Q: What does RPBE give for a single Ta adatom on Cu(100) (remark: the same calculation in r2SCAN+rVV10 missed its lab check on metal adatoms; functionals disagree on its spin)?
A: The adsorption energy referenced to the isolated gas-phase atom (negative if bound) is -3.815 eV.